ordered In0.5Al0.5P0.5Sb0.5 (P3m1, no. 156), +0.75% biaxial strain in the (11-20) plane by PET-OMAD-S (machine-learned potential) -> minimum optical phonon frequency ω_min at the Γ point (imaginary modes negative) 47.43 1/cm
PbZrO3 (P4mm), -0.75% biaxial strain in the (001) plane by GGA-PBE -> minimum optical phonon frequency ω_min at the Γ point (imaginary modes negative) -43.34 1/cm, mean electronic dielectric constant ε∞ 5.987; vs experiment: unstrained PbZrO3 (Pbam): electronic permittivity = 4.8
Zn2CdHgTe4 (P-42m) by PET-OMat-S (machine-learned potential) -> minimum optical phonon frequency ω_min at the Γ point (imaginary modes negative) 27.29 1/cm
Pb6S2SeTe3 (P31m, no. 157) by GGA-PBEsol -> minimum optical phonon frequency ω_min at the Γ point (imaginary modes negative) -39.43 1/cm